First-principles data

According to r2SCAN+rVV10, VSbS₄ (space group C2/m, no. 12) has a C11 of 40.2 GPa, a C12 of 12.5 GPa, a C13 of 36.2 GPa, a C22 of 143 GPa, a C23 of 29.7 GPa and a C33 of 111 GPa.
According to r²SCAN, Cu₂TaTiSi₄ (space group P4mm, no. 99) has an interband imaginary permittivity ε″ at 3 eV of 20 and an interband imaginary permittivity ε″ at 5 eV of 14.
According to r²SCAN, NiTa₂Ge (space group P2₁/m, no. 11) has a bare Drude plasma energy of 3.76 eV, a lowest unscreened intraband plasma energy over electric-field directions of 3.24 eV, a lowest volume plasmon energy Ep of 19.22 eV, a solar energy absorption of an opaque layer of 46 %, a daylight transmission at 10 nm thickness of 26 % and a bandwidth of hyperbolic dispersion of 0.00 eV.
According to r2SCAN+U+rVV10, Al₂MnI₆Br₂ (space group C2/m, no. 12) has a formation enthalpy of -0.88 eV per atom.